| Crystal | Symmetry | System | Functional | Result |
|---|---|---|---|---|
| KLaTi2O6 | P4/mmm | +2.4% shear strain between [100] and [001] | DFT (PBEsol) | ⟨dNN⟩ 2.085 angstrom; shortest center-to-vertex distance in the La coordination polyhedron 2.624 angstrom; longest center-to-vertex distance in the La coordination polyhedron 2.748 angstrom |
| Ti2ReMoS8 | P3m1 | +2.25% shear strain between [11-20] and [1-100] | PBE+D3(BJ) | ⟨dNN⟩ 2.398 angstrom; shortest center-to-vertex distance in the Mo coordination polyhedron 2.407 angstrom; longest center-to-vertex distance in the Mo coordination polyhedron 2.432 angstrom |